Computed values

With GW (G0W0@PBE), we obtain for ordered Cd0.5Zn0.5S (space group P-4m2, #115) (-1% (110) biaxial strain) a theoretical band gap E_g of 2.20 eV.
With GW (G0W0@PBEsol), we obtain for BaMg2P2 (space group P-3m1) (+2.25% biaxial strain in the (0001) plane, other dimensions held) a theoretical band gap E_g of 1.85 eV.
Calculations on Hf1 Nb1 O8 Zr2 (space group Pmm2, #25) with AM05 yield a theoretical band gap E_g of 0.00 eV.
Calculations on Ba3W2O9 (space group R-3c) with DFT (PBEsol) yield a theoretical band gap E_g of 3.38 eV.